{"formula": "HCO adsorbed on Ru(10-15) precovered with 1.2 dmbd per nm²", "case": "1.69 nm² cell, dmbd: 2,3-dimethylbutadiene", "xc": "rev-vdW-DF2", "d(C_ads–Ru_surf), shortest [Å]": 2.08, "d(H_ads–Ru_surf), shortest [Å]": 1.88, "d(O_ads–Ru_surf), shortest [Å]": 2.16, "d(C–H) in the adsorbate [Å]": 1.21, "d(C–O) in the adsorbate [Å]": 1.37}